DFT results

formula & case & functional & remark & trap energy ET − EV for the +3/+2 transition, with respect to the a-In3GaZn2O8 valence band [eV] & trap energy ET − EV for the +2/+1 transition, with respect to the a-In3GaZn2O8 valence band [eV] \\
\hline
V_O–H complex near the a-HfO2/a-In3GaZn2O8 interface & 0.5 Å from interface 1 on the amorphous In3GaZn2O8 side & HSE06 & one site in one model; a metastable level; the passivant doesn't stay bonded at the defect; this method missed its lab check & 2.24 & 1.02 \\